r²SCAN run on cubic cobalt monosilicide (space group P2₁3), I interstitial (Iᵢ), preferred site: substitutional I_Si with a Si_Co antisite and an off-lattice Co, nearest neighbours of I: 6 Co, 7 Si finished: d_min(I-Co) = 2.41 angstrom, d_min(I-Si) = 2.77 angstrom, distance from I to the nearest ideal Si lattice site (vacant) = 0.08 angstrom